HSE06-D3(BJ)//r2SCAN+rVV10 run on amorphous SiO2 with 4.1 OH per nm², reaction [C4H7O2]* + HfCl4 → Cl* + [C4H7O2]HfCl3 at a full inhibitor layer of butanoic acid (bound by nPrCOOH + OH* → C4H7O2* + H2O; 3.4 per nm²), 1.45 nm² cell (remark: not checked against measurements; an unconfirmed saddle; one patch of a glass that a learned potential made; the slab has a lower form) finished: transition-state energy (relative to the separated reactants) = -0.09 eV, activation barrier (from the adsorbed state) = 1.56 eV
HSE06-D3(BJ)//r2SCAN+rVV10 run on a-Si₃N₄ with 4.3 NH₂/nm² and 4.3 NH/nm², reaction [C4H10N]H* + RuO4 → [C4H10N]ORuO2(OH)* at a full inhibitor layer of butylamine (bound by BuNH2 → C4H11N*; 1.7 per nm²), A = 1.16 nm² per cell (remark: not checked against measurements; its edge-sharing tetrahedra may be unusually reactive; its electronic state is in doubt; one patch of a glass that a learned potential made; the slab has a lower form) finished: transition-state energy (relative to the separated reactants) = -0.04 eV
r2SCAN+rVV10 run on bare W(110), reaction Si(nBu)(OH)3 → C4H11O3Si* + H* (by C-H scission; Si(nBu)(OH)3 = butyltrihydroxysilane), 1.13 nm² cell (remark: this method missed its lab check on barriers; crowded by its periodic images) finished: transition-state energy (relative to the separated reactants) = -1.36 eV
r2SCAN+rVV10 run on bare Ru(0001) slab, reaction Hf(NMe2)4 → C8H23HfN4* + H* (by C-H scission; Hf(NMe2)4 = tetrakis(dimethylamido)hafnium) at a full inhibitor layer of butylamine (bound by BuNH2 → C4H10N* + ½ H2; 2.5 per nm²), A = 1.57 nm² per cell (remark: not checked against measurements) finished: transition-state energy (relative to the separated reactants) = 0.14 eV, activation barrier (from the adsorbed state) = 1.14 eV, shift of the transition-state energy by the inhibitor (inhibited less uninhibited surface, each at its best site) = 3.71 eV, reaction energy (from the separated reactants to the adsorbed products) = -0.68 eV
optB88-vdW//r2SCAN+rVV10 run on bare Mo(110) slab, reaction Zr(NMe2)4 → Zr(NMe2)3* + NMe2* (Zr(NMe2)4 = tetrakis(dimethylamido)zirconium), A = 1.12 nm² per cell (remark: r2SCAN+rVV10 missed its lab check on barriers; a higher saddle may lie on the way) finished: transition-state energy (relative to the separated reactants) = -2.96 eV
ωB97M-V//r2SCAN+rVV10 run on a-Al₂O₃ slab with 7.2 surface OH per nm², reaction pyrrole → NC4H4* + H* (by N-H scission), A = 1.11 nm² per cell (remark: r2SCAN+rVV10 missed its lab check on barriers; one patch of a glass that a learned potential made; the slab has a lower form) finished: transition-state energy (relative to the separated reactants) = 0.27 eV
optB88-vdW//r2SCAN+rVV10 run on bare TiN(100), reaction [C4H9S]* + MoF6 → F* + [C4H9S]MoF5* at a full inhibitor layer of butanethiol (bound by BuSH → C4H9S* + ½ H2; 5.6 per nm²), 1.78 nm² cell (remark: not checked against measurements; from a constrained structure, not a true saddle; the reference layer relaxed to a lower form; the top may be a constrained point on the way into the layer) finished: transition-state energy (relative to the separated reactants) = 0.91 eV
ωB97M-V//r2SCAN+rVV10 run on a-HfO₂ slab with 6.7 surface OH per nm², reaction O-H* + HfI4 → O-HfI3* + HI at a full inhibitor layer of butanethiol (bound by BuSH + OH* → C4H9S* + H2O; 3.3 per nm²), A = 1.19 nm² per cell (remark: not checked against measurements; one patch of a glass that a learned potential made) finished: transition-state energy (relative to the separated reactants) = -0.03 eV, activation barrier (from the adsorbed state) = 1.53 eV, shift of the transition-state energy by the inhibitor (inhibited less uninhibited surface, each at its best site) = 2.23 eV, reaction energy (from the separated reactants to the adsorbed products) = -0.20 eV, reaction energy (from the separated reactants to the separated products) = 0.02 eV